DFT results

When a neutral Ti-on-Ge antisite defect (Ti(Ge)) in GeNiTi (Pnma) (24-site supercell, all Δμ = 0 relative to the elemental phases) is calculated with vdW-DF2 (remark: doubtful: it includes the strain energy of another functional's geometry), the E_f is 2.17 eV.

When a neutral Zn-on-Mg antisite (site 1 of 2) in Mg3ZnO4 (C2/m) (32-atom cell, from the pure elements) is calculated with PBE+D3 (remark: doubtful: it includes the strain energy of another functional's geometry), the E_f is 2.76 eV.

We ran optB88-vdW on a neutral O vacancy (next to 1 W) in WMoO6 (P4mm) (32-atom cell, from the pure elements) (remark: doubtful: it includes the strain energy of another functional's geometry) and found that its E_f is 3.41 eV.

We ran DFT-r2SCAN on a neutral Rh-on-Mn antisite defect (Rh(Mn)) in spinel MnO₄Rh₂ (28-site supercell, all Δμ = 0 relative to the elemental phases) and found that its E_f is 3.87 eV.

When a neutral As vacancy in SrSn2As2 (R-3m) (under +1.6% of biaxial strain in the (0001) plane, 35-atom cell, from the pure elements) is calculated with DFT-PBEsol, the E_f is 2.00 eV.

We ran DFT (LDA) on a neutral native Cd interstitial (Cdᵢ) in Cd₃MgO₈Zn₄ (Cm) (32-site supercell, all Δμ = 0 relative to the elemental phases) (remark: doubtful: it includes the strain energy of another functional's geometry) and found that its E_f is 2.97 eV.

We ran SevenNet-0 (machine-learned potential) on the neutral Mg vacancy (V(Mg)) (site 3 of 3) in Mg₅O₇Zn₂ (C2/m) (42-site supercell, all Δμ = 0 relative to the elemental phases) and found that its E_f is 6.47 eV.

When the neutral Ga vacancy (V(Ga)) in ordered Ga₀.₅Al₀.₅N (P3m1) (36-site supercell, all Δμ = 0 relative to the elemental phases) is calculated with DFT-r2SCAN (remark: doubtful: it includes the strain energy of another functional's geometry), the E_f is 7.53 eV.

When the neutral Cu vacancy (V(Cu)) in CuRh₂S₄ (I4₁/amd) (28-site supercell, all Δμ = 0 relative to the elemental phases) is calculated with PET-OMAD-S (machine-learned potential), the E_f is 1.60 eV.

When a neutral interstitial Li atom (Liᵢ) in rutile manganous fluoride (24-site supercell, μ_Mn at the Mn-rich limit) is calculated with revPBE (remark: doubtful: it includes the strain energy of another functional's geometry), the E_f is 0.84 eV.

We ran r2SCAN+rVV10 on a neutral B-on-P antisite defect (B(P)) in AlBNP (P6̄m2) ((0001) biaxial strain ε = +1.5% (indexed on the ordered crystal's axes), 48 atoms per cell, elemental reference states) (remark: doubtful: it includes the strain energy of another functional's geometry) and found that its E_f is 2.41 eV.

We ran revTPSS on the neutral C vacancy (V(C)) in C₂Cu₂MgZr (P4/mmm) (24-site supercell, all Δμ = 0 relative to the elemental phases) (remark: doubtful: it includes the strain energy of another functional's geometry) and found that its E_f is -0.16 eV.